First-principles data

wurtzite ZnO, clean (10-10) surface, ordered monolayer of the carboxylic acid C12H22O2 (R-COOH → RCOO* + H*, R = undec-10-enyl, H* on a surface anion), 3.98 molecules per square nanometre, with 2 in the computational cell / rev-vdW-DF2 (remark: this kind of calculation missed its lab check; such tilts were far too large) / average cant angle of the tails, measured from the surface normal: 47.5 deg
polar orthorhombic (Pca21) ZrO2 with Ga on 6.25% of the cation sites and compensating vacancies on 1.56% of the O sites, (001) film at -2% biaxial strain, one quasi-random Zr30Ga2O63 cell, uniform polarization reversal with oxygen crossing the cation planes, through Pbcm / r2SCAN+rVV10 (remark: not checked against measurements) / ferroelectric switching barrier: 107.4 meV per formula unit / total energy change on polarization reversal with the dopant configuration frozen: 12.3 meV per formula unit / P_s along c (ΔP/2): 70.0 μC cm⁻²
a-In-Zn-O (cation ratio In:Zn = 1:5), O atom (bonded to 1 In and 3 Zn; 3.21 Å from the defect) at interstitial H (charge -1; as a hydroxyl; nearest metals Zn at 2.5 Å, Zn at 2.5 Å, Zn at 2.5 Å, Zn at 2.6 Å and Zn at 3.1 Å) / HSE06 on r2SCAN geometries (remark: such values missed their lab check; a learned potential made the glass; it may ionize in a larger cell; metals trap two of the electrons, and in HSE06 such forms are almost never as stable as charge +1) / C_Q (e²qQ/h) of ¹⁷O: 2.46 MHz
the aqueous cleavage of the Ta-O bond of TaO(OH)2-OTaO(OH)2 (a cluster model of Ta2O5) by HF2⁻, 6 further explicit waters, etchant at 1 mol/L, a path on which the metal first binds the new group / r2SCAN-D4/SMD//B3LYP-D4 (remark: this method missed its lab check; rough, as its top isn't a saddle; the metal has fewer neighbors than in many solids, so may react far more easily than its film; the metal may hold too few waters; ωB97M-V's barriers on metals are below measured ones; forms with a further bridge, which can be much lower, were left out) / free energy of activation ΔG_act (25 °C, max. rise from reactants or any prior minimum): 62.3 kJ/mol / decadic logarithm of the Eyring–Polanyi rate per bond in s⁻¹ at 25 °C with etchant at 1 mol dm⁻³: 1.9
reaction Ir(CH2CHCHCH2)(Cp)* + H* → Ir(CH2CHCHCH2)* + CpH* on Ir(100) / rev-vdW-DF2 (remark: this method puts whole depositions too far uphill) / reaction energy relative to isolated adsorbed species, without coadsorbate interactions: -3.72 eV
the aqueous conversion of [Ba(C4H4O6)(OH)(H2O)5]⁻ (distorted dodecahedral, singlet, ligand bound by 2 carboxyl O, protonated at alcohol O ×2) to [Ba(C4H4O6)(OH)(H2O)6]⁻ (tricapped trigonal prismatic, singlet, ligand bound by 2 alcohol OH, protonated at coordinated alcohol O ×2), balanced by liquid water; ligand, in any protonation state: L-tartrate / LC-ωPBE-D3(BJ)/SMD//B3LYP-D4 with no outer waters (remark: not checked against measurements) / standard Gibbs free energy change at 25 °C: 25.0 kJ/mol
gaseous TaCl4(hfac)⁺, doublet, cation of: tetrachloro(hexafluoroacetylacetonato)tantalum / ωB97X-D3(BJ) / shortest center-to-ligand Ta-Cl distance: 2.218 angstrom / longest Ta–Cl distance from the central atom to a ligand: 2.288 angstrom / Ta–O interatomic distance (central atom to ligand): 2.275 angstrom / Cl-Ta-Cl bond angle (min.): 99 deg / largest Cl–Ta–Cl bond angle: 152 deg / minimum bond angle θ(Cl–Ta–O): 79 deg
clean (-111) face of HfO2 in the monoclinic phase, F atom (bonded to N; one of 3 alike) of intact adsorbed NF3, adsorption density 0.76 nm⁻² / HSE06 ΔSCF on r2SCAN+rVV10 geometries (remark: not checked against measurements; at best metastable, as a reacted form is lower; less sure, as electrons probably drifted into a level that the hole pulls down) / E_B(F 1s) − E_B(F 1s, F bonded to N in NF3 gas): -0.78 eV